Calculated properties

- PdNiSn (P-62m): DFT (PBEsol) (remark: doubtful) near-Fermi-level density of states (DOS, window half-width ≈ 0.2 eV) 0.371 states/eV per atom
- AlGaIr₂Mn₂Ti₂ (P4̄m2): BLYP near-Fermi-level density of states (DOS, window half-width ≈ 0.2 eV) 0.829 states/eV per atom, spin polarization near EF -89.09 %, largest local spin magnetic moment μ_spin 1.094 Bohr magnetons
- RuIrNi3Al5 (P4mm): DFT (r2SCAN) near-Fermi-level density of states (DOS, window half-width ≈ 0.2 eV) 0.427 states/eV per atom
- intermetallic W₃Au (Pm3̄n), uniaxially strained by +1.6% along [111], zero transverse strain: hybrid DFT (HSE06) (remark: doubtful) near-Fermi-level density of states (DOS, window half-width ≈ 0.2 eV) 0.622 states/eV per atom
- Sr₂WTiO₆ (strontium tungsten titanium oxide) (C2/m), uniaxially strained by -2.4% along [100], zero transverse strain: hybrid DFT (HSE06) near-Fermi-level density of states (DOS, window half-width ≈ 0.2 eV) 0.235 states/eV per atom, strain energy Es 7.385 meV per atom, axial stress under uniaxial loading (tensile positive) -8.373 GPa
- ReVS2Se2 (P-6m2): r2SCAN+rVV10 near-Fermi-level density of states (DOS, window half-width ≈ 0.2 eV) 0.610 states/eV per atom, spin polarization near EF 2.63 %, largest local spin magnetic moment μ_spin 0.788 Bohr magnetons
- hcp Al (P63/mmc): hybrid DFT (HSE06) near-Fermi-level density of states (DOS, window half-width ≈ 0.2 eV) 0.356 states/eV per atom, Fermi velocity averaged over the Fermi surface 16.96 10⁵ m/s
- intermetallic CoAg₃Sn₄ (P3̄m1): DFT (r2SCAN) near-Fermi-level density of states (DOS, window half-width ≈ 0.2 eV) 0.401 states/eV per atom
- Ti₃S₃Se₂Te (P3m1): HSE06+D3(BJ) near-Fermi-level density of states (DOS, window half-width ≈ 0.2 eV) 0.167 states/eV per atom
- intermetallic NiFeCo₆ (Cmmm): DFT (PBEsol) near-Fermi-level density of states (DOS, window half-width ≈ 0.2 eV) 1.109 states/eV per atom, spin polarization near EF -70.44 %, GH 107.4 GPa, polycrystalline Young's modulus (Hill) 279.0 GPa, largest local spin magnetic moment μ_spin 2.492 Bohr magnetons, Hill-averaged Poisson ratio 0.299
- Ba2CoKN (P4/mmm): BEEF-vdW near-Fermi-level density of states (DOS, window half-width ≈ 0.2 eV) 0.858 states/eV per atom, C11 48.87 GPa, C12 5.99 GPa, C13 16.45 GPa, C33 126.2 GPa, C44 14.22 GPa
- SrMg₄Ge₃ (strontium magnesium germanide) (P4/mmm): MS-PBEl near-Fermi-level density of states (DOS, window half-width ≈ 0.2 eV) 0.151 states/eV per atom
- intermetallic CuAl₈ (I4/mmm), ε_biax = -1% in the (001) plane: mTASK near-Fermi-level density of states (DOS, window half-width ≈ 0.2 eV) 0.283 states/eV per atom
- intermetallic NiAgSn₆ (R3̄): MS-B86bl near-Fermi-level density of states (DOS, window half-width ≈ 0.2 eV) 0.447 states/eV per atom
- IrRbCsCl₄Br₂ (I4̄m2), ε_biax = +1.2% in the (001) plane: AM05 (remark: doubtful: the average over energy may be far from the value at the Fermi level itself, and can even change the other way) near-Fermi-level density of states (DOS, window half-width ≈ 0.2 eV) 0.843 states/eV per atom
- Pd3Co2In2 (C2/m), -3% biaxial strain in the (100) plane: DFT (PBEsol) (remark: doubtful: the average over energy may be far from the value at the Fermi level itself, and can even change the other way) near-Fermi-level density of states (DOS, window half-width ≈ 0.2 eV) 0.842 states/eV per atom
- YPdAs₂ (yttrium palladium arsenide) (P4/nmm): PBEsol+U+SOC near-Fermi-level density of states (DOS, window half-width ≈ 0.2 eV) 0.733 states/eV per atom
- Sr4Ag3Ga (Pmm2), on the lattice of Sr4Zn3Ga: DFT (LDA) near-Fermi-level density of states (DOS, window half-width ≈ 0.2 eV) 0.684 states/eV per atom
- intermetallic Au₃Mg₄ (I4/mmm), ε_biax = +2.4% in the (110) plane: hybrid DFT (HSE06) near-Fermi-level density of states (DOS, window half-width ≈ 0.2 eV) 0.275 states/eV per atom, strain energy Es 9.296 meV per atom, ⟨σ∥⟩ (tension positive) 3.019 GPa
- intermetallic Ti₅Al (Cmmm), +1.6% biaxial strain parallel to (001), zero out-of-plane strain: v2-sregTM (remark: doubtful: the average over energy may be far from the value at the Fermi level itself, and can even change the other way) near-Fermi-level density of states (DOS, window half-width ≈ 0.2 eV) 1.290 states/eV per atom
- CaLaIrZn (Amm2), -2.25% uniaxial strain along [001], other dimensions held: HSEsol+SOC near-Fermi-level density of states (DOS, window half-width ≈ 0.2 eV) 0.523 states/eV per atom, Fermi velocity averaged over the Fermi surface 4.092 10⁵ m/s, strain energy Es 3.371 meV per atom, axial stress under uniaxial loading (tensile positive) -2.021 GPa
- intermetallic FePt₂Ag (P4/mmm), same cell size and shape as FePt₂Zn: PBEsol+SOC near-Fermi-level density of states (DOS, window half-width ≈ 0.2 eV) 0.698 states/eV per atom, largest local spin magnetic moment μ_spin 2.821 Bohr magnetons, largest single-atom μ_orb (magnitude) 0.047 Bohr magnetons
- intermetallic Ti₄AgAl₅ (P4/mmm), uniaxial strain ∥ [001]: +1.6%: DFT (PBEsol) near-Fermi-level density of states (DOS, window half-width ≈ 0.2 eV) 0.745 states/eV per atom, strain energy Es 1.096 meV per atom, axial stress under uniaxial loading (tensile positive) 1.320 GPa
- TiNbTe (titanium niobium telluride) (P4/nmm), same cell size and shape as TiNbSe: rev-vdW-DF2 near-Fermi-level density of states (DOS, window half-width ≈ 0.2 eV) 0.777 states/eV per atom